Computed values

| crystal | symmetry | system | theory | remark | isotropic ¹⁷⁷Hf hyperfine coupling a [MHz] | axial ¹⁷⁷Hf hyperfine coupling b (A∥ = a + 2b) [MHz] |
|---|---|---|---|---|---|---|
| monoclinic hafnium oxide | P2₁/c | complex formed by a Mg atom occupying a Hf lattice site and a W atom occupying a Hf lattice site, charge -2, spin 1, about C1 symmetry, nucleus: Hf with 7 O at 2.04 to 2.24 Å, 3.42 Å from the atom with the most spin | HSE06 | hardly checked against measurements for such a metal; the isotropic part lacks core polarization | 5.22 | 0.17 |